DFT results

PBEsol gives K2Ge2Br4ICl [Pm, no. 6] (remark: doubtful) an electron band mass of 0.38 m_0. r2SCAN gives ZnP2 [Pna21] an electron band mass of 0.48 m_0. PBEsol predicts that Zr7HfC4P [R3m, no. 160] has a lowest zone-center optical phonon frequency (negative if imaginary) of 131.2 cm⁻¹. EAM (force field) predicts that Co8NiAg [P3m1] (+1% biaxial strain in the (11-20) plane) has a mean atomic volume of 11.9 Å³/atom. PET-MAD-S 1.6 (machine-learned potential) predicts that Cr2Lu2C3 [C2/m, no. 12] ((100) plane strained biaxially by +0.8%) has a mean atomic volume of 12.6 Å³/atom. r2SCAN predicts that Al5InN6 [P3m1, no. 156] ((0001) plane strained biaxially by -3%) has an a of 3.074 Å, a unit-cell parameter c of 15.69 Å, a volumetric mass density of 4.316 g/cm^3, an average nearest-neighbor distance of 1.890 Å, a shortest In–neighbor distance in the first coordination shell of 2.047 Å and a distance from indium to the furthest atom in its first coordination sphere of 2.177 Å. TPSS gives Hf2SnSr3O9 [P4/mmm, no. 123] (1.5 GPa) an electron band mass of 0.42 m_0. PET-OMat-S (machine-learned potential) gives Ge3Sn4C5 [P3m1, no. 156] (remark: without LO-TO splitting) a highest Γ-point phonon frequency of 992 cm⁻¹. SevenNet-0 (machine-learned potential) gives PdWZr6 [I4/mmm, no. 139] (keeping the Nb6WPd lattice) a C44 of 8.96 GPa, a Poisson's ratio (Hill) of 0.460, a polycrystalline P-wave velocity of 4.902 km s⁻¹, an aggregate shear-wave velocity VS of 1.339 km s⁻¹ and a θD from elastic constants of 174.8 K. r2SCAN predicts that Mn3CrHf2 [R-3m, no. 166] ((10-10) plane strained biaxially by -1.2%) (remark: doubtful) has a density of electronic states g(E) within roughly 0.2 eV on either side of the Fermi level of 0.529 states/eV per atom, a spin polarization around the Fermi energy of 23.96 % and a max. atomic spin moment ms of 2.145 μ_B. LDA gives PbZnCdSe4 [I-4, no. 82] a calculated band gap of 0.18 eV. PET-OMat-S (machine-learned potential) gives HoFe3Zn2 [P6/mmm] an E_f of -0.07 eV per atom.